| compound | space group | system | theory | result | experimental value |
|---|---|---|---|---|---|
| hexagonal BaAg4Al6 | P-6m2, #187 | - | r2SCAN meta-GGA | V/N 19.4 Å3/atom | - |
| orthorhombic Sc4SiS2 | Cmc21, #36 | - | r2SCAN meta-GGA | shear modulus G 47 GPa; modulus of elasticity 119 GPa | - |
| A15 Mo3Al | - | (221) slab | r2SCAN meta-GGA | surface energy γ 3.23 J m⁻² | - |
| rhombohedral Li5PdZn | R3m, #160 | - | G0W0@r2SCAN | hot-electron lifetime at 2 eV (G0W0) 3.3 fs; G0W0 electron inelastic mean free path at 2 eV 3.1 nm; G0W0 electron inelastic mean free path at 5 eV 0.82 nm; G0W0 quasiparticle lifetime of holes 2 eV below the Fermi level 8.4 fs; hole λ_inel (2 eV, G₀W₀) 1.9 nm | - |
| ilmenite CdSnO3 | R-3, #148 | - | DD-r2SCANH with spin-orbit coupling | calculated energy gap 3.74 eV | band gap 3.07 eV (ilmenite) |
| rhombohedral Hf5Al2C3 | R-3m, #166 | - | Ziman's formula (on r2SCAN's electron-phonon coupling, with PBEsol's spin-orbit correction) | temperature coefficient of the phonon-limited resistivity at 300 K 0.392 % per K | - |
| monoclinic Al2Si2O7 | C2/c, #15 | - | r2SCAN+rVV10 | LTC in the direction of easiest heat flow at 300 K from the phonon Boltzmann equation at the r2SCAN level 23.03 W m⁻¹ K⁻¹ | - |
| monoclinic SnSiTe2 | Pm, #6 | - | HSE06 hybrid DFT | calculated energy gap 0.32 eV | - |
| tetragonal AgAlBr4 | P-42c, #112 | - | r2SCAN meta-GGA | shear modulus G 3 GPa; modulus of elasticity 8 GPa | - |
| monoclinic HgCd2Se3 | Cc, #9 | - | strained cells' stresses (r2SCAN+rVV10) | longitudinal modulus used as AMSET input 72 GPa | - |
| DyGa | Cmcm | - | r2SCAN meta-GGA | density ρ 8.16 g/cm³; energy relative to the most stable decomposition products -39 meV atom⁻¹; D(EF) 0.55 per eV per atom | - |
| Ca3Sn5 | Cmcm | - | r2SCAN meta-GGA | formation energy per atom -0.55 eV/atom | - |